[rev-vdW-DF2//r²SCAN+rVV10] bare TiN(100) surface, reaction [C4H9S]* + MoCl5 → Cl* + [C4H9S]MoCl4 at a full inhibitor layer of butanethiol (bound by BuSH → C4H9S* + ½ H2; 5.6 per nm²), less one molecule per cell,, 1.78 nm² of surface per supercell (remark: not checked against measurements; other bonds change too; the reference layer relaxed to a lower form): reaction energy from the separated reactants to the separated products = -0.42 eV
[PBEsol] wurtzite-structure AlN with 18.8% cation-site occupancy by germanium and 6.25% charge-compensating metal-site vacancies, σ = 0, single SQS configuration, Al36Ge9N48 (remark: the same calculation in r2SCAN+rVV10 missed its lab check): electromechanical coupling coefficient k_t² = 7.4 %
[PBEsol] OTi3 (P312, trigonal), r2SCAN lattice parameters and atomic positions: specific Sharvin conductance, (0001) plane = 0.263 ×10¹⁵ S/m², specific Sharvin conductance, (10-10) plane = 0.163 ×10¹⁵ S/m², specific Sharvin conductance, (11-20) plane = 0.169 ×10¹⁵ S/m², specific Sharvin conductance, (10-11) plane = 0.186 ×10¹⁵ S/m²
[r²SCAN-D4//ωB97X-D3(BJ)] EI fragmentation CoCl2(OH) + e⁻ → [OH]⁺ + CoCl2 + 2e⁻ (gas phase) (remark: not checked against measurements): thermodynamic threshold energy at 0 K = 15.50 eV
[r²SCAN+rVV10] clean monoclinic HfO2(-111) slab, surface O atom (bonded to 3 Hf, and to Hf of the adsorbate; 0.4 Å below the adsorbate-free surface's top heavy atom) beside intact adsorbed HfCp(NMe2)3, adsorbed at a surface density of 0.76 × 10¹⁴ per cm²: minimum O–Hf bond length = 2.20 Å, longest O–Hf bond = 2.31 Å, length of the O-Hf bond to the adsorbed species = 2.52 Å
[DD-PBE0 on HSE06 geometries] bixbyite indium(III) oxide (Ia-3, cubic), indium–oxygen divacancy (V_In–V_O), charge 0, spin 1/2, on the In site with 6 O at a mean 2.19 Å, about C1 symmetry, nucleus: In with 6 O at 2.13 to 2.24 Å, 4.74 Å from the atom with the most spin (remark: this charge is never the stable one; the isotropic part lacks core polarization): ¹¹⁵In isotropic hyperfine constant = -25.2 MHz, axial hyperfine parameter b for indium-115 (with A∥ = a + 2b) = 1.71 MHz
[harmonic transition-state theory on RPBE//rev-vdW-DF2] Mo(NH)Cl2* → MoCl2* + NH* on the Mo/N-terminated β-Mo2N(001) surface: log10 of the forward rate constant in s⁻¹ at 200 °C = 1.0, log10 of the forward rate constant in s⁻¹ at 300 °C = 3.0, log10 of the forward rate constant in s⁻¹ at 400 °C = 4.4, log10 of the reverse reaction rate per site in s⁻¹ at unit coverages and 300 °C = 3.0
[HSE06] Si2N2O (Cmc21), Ge on Si's site, charge -1, spin 1/2, about C1 symmetry, nucleus: N with 2 Si at 1.70 Å and 1 Ge at 1.93 Å, 1.93 Å from the atom with the most spin (remark: this charge is never the stable one): ¹⁴N isotropic hyperfine coupling constant = 12.0 MHz, nitrogen-14 anisotropic hyperfine parameter (A∥ − a)/2 = 0.96 MHz, ¹⁴N quadrupole coupling constant e²qQ/h = -2.46 MHz, quadrupole asymmetry parameter = 0.27, N↑ − N↓ in the atom's Voronoi cell = 0.021 electrons, atomic s spin population ρ_s (PAW sphere) = 0.004 electrons